Compound; Symmetry; Method; Net magnetic moment [μB per atom]
YWB4; Immm; r2SCAN; 0.0
Bi2Tl3Cs; #65; r²SCAN+rVV10; 0.0